DFT results

When (001)-oriented polar orthorhombic Hf$_{0.5}$Zr$_{0.5}$O$_2$ (space group Pca2_1) between short-circuited (110)-oriented molybdenum electrodes (8 cation planes thick, ordered alloy, bcc Mo strained to fit the film, abrupt single-domain model, polarization counted from cubic fluorite, with 1/2 N added for each outermost cation at its top interface, at the top electrode) is calculated with LDA on r²SCAN+rVV10 geometries (remark: the same calculation in r2SCAN+rVV10 missed its lab check; includes any change in the interface's bonding), the change in the electron barrier on polarization switching (pointing away from the electrode minus toward it) is -0.27 eV.